DFT results

Within r2SCAN, BaCr2P2 (I4/mmm) is found to have a dip position in the reflection spectrum of 740 nm and a dip reflectivity R_dip of 28 %.

Within r2SCAN+U+rVV10, KAg2VCl6 (R3) is found to have an E_above_hull of 49 meV atom⁻¹ and a ρ of 3.51 g/cm^3.